Computed values

Within GGA-PBEsol, arsenic replacing germanium (next to 6 Pd and 3 Sc) in scandium palladium germanide (ScPdGe) in P31m (1 of 9 replaced) is found to have a DOS within ~0.4 eV of EF of 0.555 states/eV per atom.